DFT results

r2SCAN gives the (221) surface of Zr2ZnGa2 in P4/mbm a surface formation energy of 1.77 J/m².
r2SCAN gives the (-132) face of triclinic CaMg8Hg3S12 in P1 a surface formation energy of 0.54 J/m².
r2SCAN+rVV10 predicts that the (31-2) face of monoclinic NaGe3SbTe5 in Cm has a surface formation energy of 0.37 J/m².
r2SCAN predicts that the (001) face of orthorhombic MgZnSnO4 in Imma has a surface formation energy of 1.51 J/m².
r2SCAN predicts that the (001) surface of Mn4Co3 in I4/mmm has a surface formation energy of 1.85 J/m².
r2SCAN predicts that the (010) face of monoclinic ordered Ag2Hg0.125Cd0.875SiS4 in Cm (remark: perhaps lowered by a distortion) has a surface formation energy of 0.51 J/m².
r2SCAN predicts that the (201) face of orthorhombic CaPdCu in Pnma has a surface formation energy of 1.05 J/m².
r2SCAN gives the (001) face of monoclinic Pd3Au13 in C2/m a surface formation energy of 1.13 J/m².